clean (110) surface of tungsten, reaction MoCl5 → MoCl4* + Cl* at a full inhibitor layer of bis(dimethylamino)dimethylsilane (bound by SiMe2(NMe2)2 → SiC4H12N* + C2H6N*; 1.3 per nm²), 10 Pa gas pressure, 1.48 nm² cell
functional: transition-state theory on rev-vdW-DF2//r2SCAN+rVV10
remark: not checked against measurements; an unconfirmed saddle; the inhibitors move aside, over an unknown barrier; with estimated vibrations
log10 of the rate constant of the reverse reaction in s⁻¹ at 400 °C: 11.6
log10 of the reactive uptake coefficient at 400 °C: 0.0

bare Cu(111), reaction Hf(MeCp)2Me(OMe) → Hf(MeCp)2(OMe)* + Me* (Hf(MeCp)2Me(OMe) = methoxo(methyl)bis(methylcyclopentadienyl)hafnium) at a full inhibitor layer of 3-hexyne (bound by hexyne → C6H9* + ½ H2; 2.7 per nm²), 1.48 nm² cell, gas at 10 Pa
functional: transition-state theory on r2SCAN+rVV10
remark: not checked against measurements; a product has no bond to the surface, and might desorb; an unconfirmed saddle; the inhibitors move aside, over an unknown barrier; with estimated vibrations
log10 of the rate constant of the reverse reaction in s⁻¹ at 250 °C: -2.1